r2SCAN gives ZrNb2Si2C5 [P3m1] (P3m1 order with 30% unlike pairs) a density of 4.990 g/cm³, a mean distance to the nearest neighbour of 1.982 Å, a lattice constant a of 3.301 Å and a lattice constant c of 27.73 Å.
r2SCAN predicts that CuCa2GaTe4 [I-42m] has a density of 4.278 g/cm³, a mean distance to the nearest neighbour of 2.755 Å, a lattice constant a of 6.376 Å, a lattice constant c of 13.82 Å and a mean distance from the Ca site to its 4 nearest neighbours of 3.040 Å.